## La2RuSi (R3m), neutral vacancy on the ruthenium sublattice, supercell size: 28 atoms
PBEsol results
remark: doubtful: the average over energy may be far from the value at the Fermi level itself, and can even change the other way
mean density of states in a window of roughly ±0.4 eV centred on E_F: 1.093 states/eV per atom

## CaBSi (P-6m2), carbon-on-boron substitution, doped with 12.5% carbon
r²SCAN results
mean density of states in a window of roughly ±0.4 eV centred on E_F: 0.308 states/eV per atom